Relaxed structures from a DFT study of O on C's site near the interface of SiO2 on the polar faces of 4H-SiC

They can include metastable forms and reference structures, such as a clean host or a free molecule. Learned potentials proposed many of the starting structures, and made any amorphous part.

A periodic cell (C90H8O64Si120), relaxed in r2SCAN:
282
Lattice="11.0972 0 0 -0.4268 11.089 0 -0.8096 0.6209 25.9901" pbc="T T T"
C 4.064 4.647 0.49
C 4.931 1.644 0.632
C 3.174 7.635 0.612
C 7.962 1.052 0.717
C 1.885 2.391 0.74
C 0.975 5.312 0.711
C 6.161 6.874 0.688
C 8.279 9.035 0.693
C 2.319 10.569 0.74
C 10.852 0.117 0.754
C 10.013 3.062 0.771
C 7.032 3.899 0.762
C 9.185 6.077 0.794
C 0.184 8.298 0.786
C 5.303 9.825 0.768
Si 3.625 2.908 1.215
Si 2.756 5.864 1.155
Si 6.595 2.184 1.33
Si 5.739 5.141 1.281
Si 7.855 7.33 1.339
Si 4.878 8.095 1.319
Si 1.896 8.827 1.325
Si 7.033 10.33 1.253
Si 4.033 11.052 1.346
Si 1.46 0.67 1.362
Si 0.606 3.589 1.364
Si 8.737 4.328 1.371
Si -0.225 6.594 1.417
Si 9.983 9.507 1.367
Si 9.632 1.373 1.477
C 3.615 2.908 3.143
C 2.748 5.853 3.109
C 1.464 0.677 3.241
C 6.59 2.159 3.217
C 0.614 3.619 3.242
C 8.731 4.367 3.243
C 5.724 5.122 3.18
C 7.871 7.327 3.221
C 4.875 8.081 3.203
C 1.901 8.814 3.214
C 9.995 9.528 3.247
C 7.029 10.319 3.176
C 4.03 11.044 3.224
C 9.596 1.394 3.312
C -0.227 6.581 3.27
Si 6.166 0.437 3.844
Si 3.179 1.187 3.837
Si 5.305 3.397 3.823
Si 2.334 4.136 3.8
Si 7.434 5.603 3.84
Si 4.444 6.352 3.811
Si 1.491 7.08 3.832
Si 6.586 8.58 3.825
Si 3.602 9.315 3.849
Si 0.204 1.905 3.899
Si 8.294 2.642 3.869
Si 10.439 4.853 3.873
Si 9.576 7.811 3.875
Si 0.613 10.034 3.863
Si 8.719 10.758 3.885
C 6.161 0.425 5.737
C 3.174 1.182 5.738
C 8.29 2.642 5.747
C 5.304 3.392 5.723
C 2.331 4.138 5.71
C 7.434 5.604 5.732
C 4.446 6.356 5.719
C 1.482 7.081 5.727
C 6.581 8.573 5.729
C 3.598 9.312 5.744
C 0.188 1.907 5.771
C 10.432 4.859 5.752
C 9.574 7.813 5.757
C 0.61 10.036 5.757
C 8.71 10.76 5.769
Si 5.721 5.121 6.347
Si 1.468 0.678 6.378
Si 9.566 1.404 6.367
Si 6.58 2.148 6.354
Si 3.599 2.906 6.358
Si 0.628 3.638 6.36
Si 8.719 4.369 6.358
Si 2.751 5.855 6.364
Si -0.226 6.586 6.359
Si 7.855 7.334 6.356
Si 4.875 8.081 6.37
Si 1.896 8.803 6.37
Si 9.999 9.536 6.387
Si 6.999 10.284 6.394
Si 4.027 11.034 6.372
C 9.557 1.399 8.238
C 6.575 2.139 8.23
C 3.594 2.906 8.248
C 0.628 3.638 8.238
C 8.72 4.365 8.236
C 5.717 5.125 8.232
C -0.225 6.589 8.238
C 7.85 7.337 8.235
C 1.455 0.681 8.261
C 2.745 5.856 8.262
C 4.874 8.085 8.276
C 1.894 8.8 8.257
C 9.994 9.535 8.272
C 6.988 10.285 8.296
C 4.014 11.037 8.267
Si 10.026 3.111 8.836
Si 6.981 3.865 8.826
Si 9.152 6.118 8.824
Si 7.857 0.924 8.906
Si 4.869 1.68 8.887
Si 1.894 2.41 8.893
Si 4.021 4.625 8.892
Si 1.042 5.353 8.897
Si 6.151 6.844 8.891
Si 3.176 7.577 8.911
Si 0.19 8.306 8.896
Si 8.277 9.05 8.904
Si 2.305 10.531 8.877
Si -0.69 11.27 8.882
Si 5.271 9.813 8.956
C 10.039 3.09 10.698
C 6.975 3.846 10.68
C 9.155 6.113 10.678
C 2.263 10.531 10.742
C 7.855 0.92 10.821
C 4.863 1.721 10.774
C 1.89 2.41 10.798
C 4.024 4.639 10.795
C 1.044 5.341 10.808
C 6.151 6.843 10.794
C 3.183 7.576 10.82
C 0.195 8.294 10.796
C 8.269 9.041 10.802
C -0.716 11.268 10.767
C 5.232 9.846 10.913
Si 8.721 4.345 11.101
Si 1.414 0.669 11.351
Si 9.564 1.42 11.444
Si 6.573 2.148 11.429
Si 3.588 2.937 11.446
Si 0.593 3.618 11.439
Si 5.76 5.09 11.382
Si 2.754 5.851 11.447
Si -0.258 6.556 11.396
Si 7.873 7.29 11.394
Si 1.91 8.816 11.421
Si 9.999 9.534 11.387
Si 4.879 8.073 11.494
Si 6.99 10.284 11.461
Si 3.863 11.173 11.48
C 8.728 4.289 12.827
C 1.421 0.647 13.194
C 5.822 5.014 13.266
C -0.264 6.511 13.303
C 7.921 7.222 13.294
C 1.97 8.819 13.317
C 10.045 9.519 13.257
C 7.072 10.217 13.347
C 9.584 1.423 13.437
C 6.56 2.067 13.369
C 3.567 2.927 13.4
C 0.562 3.605 13.395
C 2.786 5.837 13.358
C 4.956 7.958 13.439
Si 3.167 1.104 13.673
Si 7.633 5.389 13.804
Si 8.334 2.822 13.885
Si 5.328 3.342 13.942
Si 10.192 4.755 13.852
Si 4.567 6.214 13.934
Si 1.449 7.063 13.908
Si 9.615 7.78 13.852
Si 0.646 10.023 13.864
Si 8.776 10.738 13.934
Si 0.239 1.853 13.98
Si 2.242 4.169 14.03
Si 6.698 8.461 13.983
O 4.41 10.525 14.129
Si 5.862 11.39 14.112
Si 3.654 9.049 14.196
C 8.707 4.357 15.153
O 3.056 0.906 15.348
H 1.289 7.12 15.359
O 9.562 7.913 15.485
O 0.702 10.188 15.505
O 0.542 1.648 15.629
O 5.5 3.539 15.576
O 4.777 6.07 15.57
O 7.017 8.539 15.62
O 8.788 10.488 15.566
O 6.402 0.554 15.681
O 2.008 4.432 15.657
O 3.292 8.727 15.748
Si 1.667 0.515 16.124
Si 8.524 8.985 16.139
H 8.685 4.396 16.24
Si 5.186 4.812 16.524
H 10.487 1.743 17.1
Si 2.405 5.015 17.124
O 2.442 6.628 17.215
Si 3.07 8.119 17.237
Si 6.303 0.783 17.253
O 3.89 4.449 17.423
O 7.473 1.858 17.501
O 6.294 5.185 17.638
O 4.908 1.472 17.742
O 8.798 8.957 17.704
O 1.412 11.468 17.729
O 10.087 1.504 17.947
O 4.547 8.131 17.885
O 6.067 10.402 17.933
O 2.061 9.009 18.137
O 1.497 4.432 18.329
Si 8.725 2.176 18.454
O 8.886 3.796 18.555
Si 5.604 9.038 18.694
O 9.026 6.51 18.759
Si 1.535 10.331 18.916
Si 8.446 8.013 18.961
O 6.832 8.052 19.056
Si 4.583 2.191 19.171
Si 5.926 5.006 19.249
O 3.013 2.526 19.365
O 5.486 3.474 19.476
Si 8.78 5.093 19.52
O 0.1 10.14 19.634
Si 1.891 3.632 19.696
H 4.897 5.939 19.697
O 8.294 1.468 19.84
O 7.279 5.201 20.116
O 4.911 9.495 20.066
O 2.573 10.66 20.139
O 5.065 1.112 20.267
O 0.532 2.958 20.271
O 9.092 8.675 20.271
O 9.847 4.893 20.712
Si 4.11 10.741 20.687
Si -0.94 9.757 20.818
O 2.444 4.638 20.875
Si 8.73 1.187 21.356
Si -0.489 3.615 21.364
O 9.336 11.025 21.4
O 1.074 6.701 21.734
O 9.534 2.518 21.823
O -0.148 9.042 22.037
O 7.381 0.934 22.238
Si 1.685 5.261 22.174
O 4.53 10.688 22.25
O 0.457 4.234 22.545
Si 0.224 7.648 22.736
Si 5.641 11.541 23.085
O 9.982 6.826 23.185
O 2.574 5.557 23.49
O 5.238 1.598 23.832
O 1.159 7.917 24.035
O 8.849 4.478 24.086
O 4.101 3.713 24.21
O 2.63 1.588 24.347
O 9.784 2.046 24.33
O 5.106 5.997 24.308
O 3.948 8.188 24.258
O 6.687 8.261 24.266
O 2.394 10.122 24.32
O 8.714 10.387 24.326
O 6.165 10.669 24.326
O 0.005 11.243 24.321
Si 9.603 5.901 24.453
Si 3.698 5.194 24.6
Si 4.077 2.218 24.74
Si 5.334 7.525 24.811
Si 2.453 8.568 24.754
Si 7.325 9.681 24.833
Si 1.505 11.326 24.888
Si 9.641 11.634 24.884
Si 8.806 3.14 25.035
O 7.451 2.158 25.308
O -0.084 5.681 25.269
O 8.557 6.783 25.335
H 0.993 3.022 25.634
H 6.254 4.509 25.658
H -0.649 8.874 25.681
H 4.459 10.454 25.666

A periodic cell (C90H8O64Si120), relaxed in r2SCAN:
282
Lattice="11.0972 0 0 -0.4268 11.089 0 -0.8096 0.6209 25.9901" pbc="T T T"
C 4.068 4.633 0.493
C 4.94 1.632 0.634
C 3.179 7.625 0.615
C 10.858 0.111 0.75
C 7.968 1.04 0.722
C 1.894 2.381 0.746
C 0.979 5.301 0.714
C 6.165 6.862 0.687
C 8.284 9.026 0.689
C 2.325 10.56 0.745
C 10.021 3.051 0.771
C 7.04 3.889 0.764
C 9.19 6.066 0.804
C 0.191 8.289 0.789
C 5.311 9.815 0.771
Si 3.634 2.897 1.221
Si 2.762 5.853 1.157
Si 6.604 2.174 1.334
Si 5.746 5.129 1.282
Si 7.861 7.321 1.34
Si 4.886 8.084 1.321
Si 1.904 8.818 1.33
Si 7.041 10.32 1.258
Si 4.042 11.042 1.349
Si 1.467 0.661 1.366
Si 0.613 3.579 1.369
Si 8.745 4.317 1.378
Si -0.217 6.585 1.422
Si 9.991 9.499 1.364
Si 9.641 1.364 1.481
C 2.761 5.843 3.114
C 1.478 0.668 3.246
C 6.603 2.151 3.223
C 3.63 2.897 3.15
C 0.629 3.609 3.248
C 5.738 5.111 3.183
C 7.884 7.319 3.223
C 4.888 8.072 3.205
C 1.915 8.804 3.219
C 10.009 9.52 3.246
C 7.043 10.311 3.18
C 4.045 11.035 3.229
C 9.611 1.387 3.317
C 8.745 4.356 3.251
C -0.212 6.572 3.275
Si 6.181 0.429 3.85
Si 3.195 1.178 3.843
Si 5.32 3.387 3.831
Si 2.352 4.125 3.808
Si 7.448 5.595 3.843
Si 4.459 6.341 3.813
Si 1.507 7.071 3.839
Si 6.602 8.571 3.827
Si 0.22 1.895 3.907
Si 8.307 2.632 3.878
Si 10.455 4.843 3.878
Si 9.591 7.803 3.876
Si 3.617 9.306 3.853
Si 0.628 10.025 3.867
Si 8.735 10.75 3.887
C 6.182 0.418 5.745
C 3.197 1.173 5.748
C 5.326 3.382 5.734
C 2.357 4.125 5.722
C 7.453 5.598 5.735
C 4.467 6.346 5.72
C 1.505 7.072 5.736
C 6.602 8.567 5.729
C 3.619 9.303 5.749
C 0.212 1.897 5.781
C 8.307 2.632 5.76
C 10.455 4.849 5.756
C 9.595 7.806 5.759
C 0.633 10.028 5.762
C 8.734 10.755 5.769
Si 1.493 0.669 6.389
Si 9.59 1.397 6.378
Si 6.598 2.139 6.373
Si 3.627 2.893 6.377
Si 0.653 3.629 6.369
Si 8.74 4.363 6.362
Si 5.743 5.114 6.354
Si 2.776 5.844 6.373
Si -0.206 6.577 6.363
Si 7.877 7.329 6.359
Si 4.898 8.07 6.366
Si 1.918 8.796 6.377
Si 10.02 9.53 6.388
Si 7.026 10.279 6.392
Si 4.05 11.025 6.377
C 9.591 1.396 8.249
C 0.661 3.631 8.245
C 8.745 4.363 8.234
C 5.742 5.118 8.239
C -0.201 6.581 8.24
C 7.876 7.337 8.237
C 1.494 0.671 8.278
C 6.594 2.131 8.26
C 3.63 2.886 8.28
C 2.776 5.843 8.272
C 4.903 8.073 8.269
C 1.92 8.795 8.27
C 10.022 9.534 8.27
C 7.026 10.285 8.289
C 4.048 11.02 8.278
Si 10.052 3.117 8.841
Si 7.012 3.868 8.837
Si 9.173 6.114 8.831
Si 7.891 0.924 8.923
Si 4.896 1.649 8.931
Si 1.922 2.404 8.913
Si 4.052 4.611 8.913
Si 1.069 5.349 8.903
Si 6.181 6.837 8.892
Si 3.205 7.566 8.911
Si 0.207 8.3 8.893
Si 8.309 9.052 8.911
Si 5.325 9.794 8.927
Si 2.342 10.521 8.896
Si -0.651 11.264 8.893
C 10.072 3.111 10.694
C 7.003 3.861 10.682
C 9.172 6.121 10.681
C 7.901 0.94 10.828
C 1.923 2.409 10.819
C 4.06 4.607 10.824
C 1.074 5.347 10.811
C 6.182 6.843 10.792
C 3.215 7.568 10.821
C 0.206 8.293 10.783
C 8.304 9.06 10.806
C 2.338 10.517 10.794
C -0.648 11.267 10.774
C 4.887 1.635 10.88
C 5.321 9.805 10.866
Si 8.749 4.352 11.136
Si 1.477 0.675 11.387
Si 9.631 1.44 11.44
Si 0.619 3.628 11.449
Si 5.796 5.099 11.399
Si -0.244 6.558 11.394
Si 7.9 7.312 11.406
Si 1.906 8.786 11.403
Si 10.027 9.546 11.401
Si 4.017 10.997 11.417
Si 6.623 2.18 11.457
Si 3.616 2.899 11.491
Si 2.786 5.84 11.452
Si 4.923 8.069 11.47
Si 7.047 10.316 11.495
C 8.77 4.318 12.86
C 1.512 0.658 13.242
C 9.685 1.466 13.349
C 6.637 2.272 13.313
C 5.832 5.112 13.28
C -0.262 6.527 13.29
C 7.916 7.284 13.301
C 1.895 8.781 13.282
C 10.05 9.552 13.266
O 3.778 10.898 13.302
C 0.606 3.634 13.399
C 2.817 5.854 13.362
C 4.944 8.113 13.424
C 7.081 10.318 13.367
C 3.623 2.88 13.454
Si 7.675 5.43 13.82
Si 3.151 1.132 13.934
Si 5.383 3.427 13.947
Si 10.219 4.785 13.862
Si 4.582 6.321 13.937
Si 1.429 7.05 13.89
Si 9.623 7.809 13.851
Si 0.628 10.028 13.876
Si 0.27 1.881 13.952
Si 8.393 2.809 13.973
Si 2.273 4.184 14.043
Si 6.713 8.589 13.991
Si 3.53 9.156 14.032
Si 8.794 10.825 13.978
Si 6.987 0.795 14.401
C 8.772 4.423 15.186
H 1.279 7.15 15.335
O 3.013 0.913 15.541
O 9.586 7.892 15.489
O 0.696 10.183 15.523
O 5.837 0.503 15.562
O 0.492 1.654 15.62
O 5.501 3.632 15.59
O 4.802 6.184 15.568
O 7.05 8.6 15.625
O 3.339 8.984 15.646
O 8.911 10.471 15.597
O 2.014 4.471 15.658
Si 8.573 8.983 16.148
Si 1.552 0.517 16.2
H 8.769 4.495 16.271
Si 5.189 4.917 16.523
H 10.273 1.724 16.993
Si 6.086 0.763 17.147
Si 2.399 5.138 17.094
O 2.441 6.758 17.07
Si 3.078 8.251 17.11
O 7.285 1.819 17.377
O 3.878 4.578 17.413
O 6.268 5.277 17.666
O 8.811 8.932 17.721
O 4.745 1.419 17.787
O 4.536 8.169 17.779
O 6.019 10.413 17.817
O 1.236 11.504 17.803
O 9.902 1.506 17.858
O 2.086 9.109 18.054
O 1.49 4.606 18.321
Si 8.523 2.141 18.367
O 8.68 3.755 18.549
Si 5.569 9.078 18.618
O 8.916 6.463 18.717
Si 1.472 10.331 18.93
Si 8.393 7.98 18.95
O 6.781 8.097 19.033
Si 4.491 2.215 19.179
O 2.931 2.601 19.308
Si 5.842 5.035 19.253
O 5.436 3.482 19.409
Si 8.652 5.064 19.505
O 0.053 10.025 19.629
Si 1.837 3.723 19.653
H 4.792 5.94 19.712
O 8.147 1.415 19.767
O 4.844 9.572 19.961
O 0.469 3.03 20.175
O 7.175 5.225 20.152
O 2.493 10.663 20.164
O 4.93 1.181 20.335
O 9.05 8.576 20.289
O 9.742 4.878 20.677
Si 4.045 10.764 20.677
Si 10.092 9.693 20.809
O 2.405 4.657 20.878
Si 8.656 1.153 21.27
Si -0.558 3.613 21.301
O 9.255 10.984 21.309
O 9.494 2.47 21.726
O 1.045 6.702 21.753
O -0.212 9.04 22.063
O 7.34 0.91 22.202
Si 1.631 5.248 22.18
O 4.515 10.64 22.224
O 0.385 4.221 22.496
Si 0.196 7.651 22.754
Si 5.615 11.507 23.062
O 9.964 6.816 23.2
O 2.521 5.501 23.509
O 5.214 1.559 23.819
O 1.148 7.924 24.042
O 8.839 4.465 24.087
O 4.121 3.701 24.213
O 9.776 2.036 24.308
O 5.08 5.992 24.297
O 3.943 8.186 24.257
O 6.685 8.244 24.266
O 2.396 10.121 24.324
O 8.711 10.38 24.32
O 6.159 10.648 24.305
O 0.004 11.235 24.322
O 2.62 1.59 24.357
Si 9.594 5.884 24.462
Si 3.682 5.175 24.598
Si 4.078 2.204 24.74
Si 5.327 7.513 24.808
Si 2.45 8.566 24.757
Si 7.322 9.669 24.826
Si 1.504 11.322 24.893
Si 9.638 11.628 24.875
Si 8.805 3.126 25.033
O 7.452 2.143 25.312
O -0.088 5.669 25.272
O 8.551 6.766 25.346
H 1.003 3.013 25.64
H 6.262 4.498 25.66
H -0.637 8.863 25.684
H 4.469 10.447 25.669

A periodic cell (C90H8O64Si120, charge +2), relaxed in HSE06:
282
Lattice="11.0972 0 0 -0.4268 11.089 0 -0.8096 0.6209 25.9901" pbc="T T T"
C 4.057 4.647 0.511
C 3.167 7.64 0.635
C 7.963 1.061 0.743
C 4.934 1.647 0.661
C 0.968 5.315 0.731
C 6.154 6.878 0.711
C 8.274 9.045 0.716
C 10.85 0.129 0.779
C 1.887 2.396 0.774
C 10.012 3.066 0.803
C 7.032 3.906 0.789
C 9.184 6.083 0.816
C 0.183 8.306 0.817
C 5.305 9.832 0.794
C 2.317 10.576 0.772
Si 3.628 2.912 1.238
Si 2.751 5.867 1.172
Si 5.734 5.144 1.295
Si 4.875 8.1 1.335
Si 1.896 8.835 1.349
Si 7.035 10.342 1.276
Si 1.459 0.677 1.388
Si 6.596 2.191 1.357
Si 0.606 3.594 1.391
Si 8.737 4.335 1.396
Si -0.226 6.6 1.443
Si 7.853 7.336 1.354
Si 9.982 9.515 1.384
Si 4.034 11.058 1.368
Si 9.634 1.38 1.506
C 2.752 5.86 3.132
C 6.596 2.168 3.247
C 3.623 2.914 3.171
C 5.729 5.128 3.202
C 7.877 7.335 3.242
C 4.879 8.089 3.225
C 1.907 8.821 3.242
C 7.036 10.328 3.201
C 1.471 0.683 3.272
C 9.604 1.403 3.345
C 0.621 3.625 3.274
C 8.737 4.374 3.272
C -0.219 6.588 3.3
C 10.002 9.537 3.271
C 4.037 11.052 3.252
Si 5.312 3.405 3.839
Si 2.344 4.143 3.817
Si 4.45 6.358 3.82
Si 1.5 7.088 3.849
Si 6.593 8.588 3.832
Si 6.174 0.445 3.859
Si 3.187 1.196 3.854
Si 0.214 1.911 3.921
Si 8.302 2.65 3.888
Si 10.447 4.861 3.891
Si 7.439 5.611 3.852
Si 9.583 7.82 3.887
Si 3.609 9.323 3.863
Si 0.621 10.041 3.88
Si 8.727 10.766 3.899
C 5.318 3.4 5.748
C 2.348 4.144 5.736
C 4.457 6.362 5.734
C 6.593 8.583 5.742
C 6.175 0.435 5.76
C 3.189 1.191 5.766
C 0.207 1.913 5.803
C 8.303 2.65 5.774
C 10.448 4.867 5.776
C 7.446 5.613 5.751
C 1.498 7.092 5.754
C 9.588 7.824 5.777
C 3.611 9.322 5.767
C 0.625 10.046 5.783
C 8.727 10.77 5.788
Si 1.488 0.684 6.395
Si 9.584 1.412 6.376
Si 6.593 2.158 6.364
Si 3.617 2.914 6.372
Si 0.645 3.646 6.371
Si 8.733 4.38 6.364
Si 5.734 5.131 6.351
Si 2.767 5.862 6.373
Si -0.212 6.596 6.364
Si 7.868 7.345 6.355
Si 4.889 8.085 6.362
Si 1.912 8.816 6.382
Si 10.014 9.547 6.393
Si 7.018 10.294 6.388
Si 4.042 11.045 6.377
C 5.733 5.135 8.247
C 7.866 7.352 8.243
C 1.488 0.686 8.301
C 9.585 1.409 8.258
C 6.594 2.15 8.257
C 3.619 2.91 8.282
C 0.652 3.646 8.259
C 8.74 4.378 8.253
C 2.765 5.862 8.283
C -0.205 6.602 8.252
C 4.891 8.086 8.276
C 1.915 8.817 8.29
C 10.017 9.552 8.289
C 7.019 10.299 8.297
C 4.043 11.044 8.295
Si 10.047 3.124 8.838
Si 7.002 3.882 8.822
Si 9.168 6.135 8.816
Si 7.885 0.939 8.903
Si 4.896 1.687 8.903
Si 1.917 2.422 8.909
Si 4.041 4.631 8.903
Si 1.058 5.364 8.899
Si 6.17 6.853 8.882
Si 3.194 7.582 8.906
Si 0.204 8.319 8.895
Si 8.303 9.063 8.895
Si 5.315 9.804 8.907
Si 2.341 10.541 8.901
Si -0.659 11.284 8.897
C 10.061 3.109 10.707
C 6.994 3.875 10.681
C 9.165 6.142 10.672
C 7.891 0.942 10.828
C 4.9 1.695 10.848
C 1.919 2.426 10.826
C 4.046 4.631 10.823
C 1.057 5.357 10.819
C 6.165 6.856 10.796
C 3.198 7.579 10.83
C 0.207 8.315 10.801
C 8.3 9.063 10.801
C 2.351 10.542 10.832
C -0.658 11.289 10.798
C 5.31 9.811 10.859
Si 8.745 4.374 11.083
Si 1.475 0.695 11.383
Si 9.604 1.443 11.447
Si 6.632 2.196 11.425
Si 0.609 3.635 11.442
Si 5.78 5.111 11.377
Si 2.764 5.851 11.444
Si -0.256 6.574 11.38
Si 7.886 7.317 11.383
Si 1.912 8.803 11.409
Si 10.019 9.56 11.386
Si 7.037 10.302 11.428
Si 4.047 11.067 11.357
Si 3.606 2.93 11.474
Si 4.893 8.072 11.456
C 8.746 4.346 12.81
C 1.521 0.659 13.242
C 5.836 5.082 13.264
C -0.305 6.53 13.286
C 7.894 7.283 13.284
C 1.863 8.779 13.311
C 10.013 9.568 13.261
C 6.987 10.293 13.329
O 4.098 11.262 13.252
C 9.608 1.455 13.444
C 6.642 2.202 13.372
C 0.573 3.624 13.399
C 2.785 5.853 13.365
C 4.921 8.045 13.44
C 3.604 2.93 13.456
Si 10.198 4.788 13.842
Si 7.655 5.444 13.797
Si 9.588 7.823 13.846
Si 3.159 1.197 13.921
Si 8.387 2.897 13.88
Si 4.565 6.235 13.941
Si 1.371 7.006 13.909
Si 0.605 10.047 13.893
Si 8.734 10.786 13.941
Si 6.236 0.498 13.95
Si 0.262 1.875 13.998
Si 5.37 3.427 13.97
Si 2.241 4.187 14.047
Si 6.675 8.531 13.989
Si 3.432 8.757 14.194
C 8.732 4.414 15.135
H 1.254 7.094 15.36
O 5.901 0.409 15.511
O 3.052 0.859 15.506
O 9.546 7.95 15.471
O 0.669 10.19 15.527
O 0.556 1.661 15.641
O 5.527 3.618 15.593
O 4.763 6.121 15.565
O 6.997 8.562 15.604
O 8.725 10.508 15.561
O 1.974 4.441 15.654
O 3.257 8.741 15.766
Si 8.498 8.998 16.146
Si 1.597 0.496 16.213
H 8.718 4.449 16.22
Si 5.163 4.878 16.551
Si 6.144 0.68 17.114
H 10.435 1.842 17.125
Si 2.354 5.015 17.133
O 2.351 6.632 17.176
O 7.426 1.644 17.262
Si 3.002 8.098 17.288
O 3.851 4.489 17.397
O 4.846 1.432 17.718
O 6.231 5.27 17.676
O 8.761 8.927 17.702
O 5.94 10.304 17.768
O 1.315 11.447 17.799
O 9.988 1.504 17.905
O 4.473 8.059 17.906
O 2.006 9.014 18.138
Si 8.563 2.091 18.345
O 1.461 4.425 18.328
O 8.644 3.719 18.437
O 8.93 6.428 18.664
Si 5.55 9.001 18.663
Si 8.399 7.938 18.934
O 6.787 8.038 19.021
Si 1.468 10.3 18.979
Si 4.556 2.165 19.148
O 3.001 2.539 19.316
Si 5.877 4.989 19.281
O 5.496 3.429 19.384
Si 8.692 5.008 19.434
O 8.143 1.403 19.742
Si 1.868 3.613 19.694
O 0.039 10.07 19.659
H 4.821 5.862 19.781
O 4.885 9.517 20.017
O 7.238 5.175 20.126
O 0.537 2.882 20.237
O 9.079 8.535 20.249
O 2.526 10.619 20.17
O 5 1.097 20.254
O 9.82 4.77 20.548
Si 4.072 10.725 20.693
Si 10.075 9.671 20.821
O 2.4 4.617 20.87
Si 8.631 1.129 21.261
Si -0.527 3.536 21.288
O 9.19 10.932 21.298
O 9.492 2.428 21.713
O 1.047 6.675 21.759
O -0.224 9.007 22.057
O 7.311 0.918 22.183
Si 1.629 5.219 22.177
O 4.504 10.661 22.242
O 0.378 4.195 22.475
Si 0.204 7.628 22.762
Si 5.61 11.521 23.08
O 9.976 6.796 23.22
O 2.516 5.463 23.506
O 5.21 1.568 23.838
O 1.161 7.92 24.038
O 8.825 4.478 24.13
O 4.144 3.713 24.249
O 9.75 2.049 24.334
O 5.06 6.016 24.317
O 3.938 8.215 24.285
O 6.677 8.26 24.302
O 2.371 10.135 24.348
O 6.167 10.666 24.314
O 2.621 1.607 24.388
O 8.711 10.392 24.358
O -0.004 11.27 24.351
Si 9.589 5.89 24.493
Si 3.675 5.181 24.61
Si 4.079 2.216 24.764
Si 5.314 7.533 24.831
Si 2.44 8.582 24.773
Si 7.318 9.685 24.85
Si 1.495 11.343 24.918
Si 9.628 11.647 24.904
Si 8.792 3.137 25.067
O -0.1 5.68 25.313
O 7.442 2.159 25.36
O 8.559 6.784 25.376
H 0.995 3.025 25.67
H 6.251 4.513 25.685
H -0.647 8.882 25.713
H 4.464 10.464 25.692
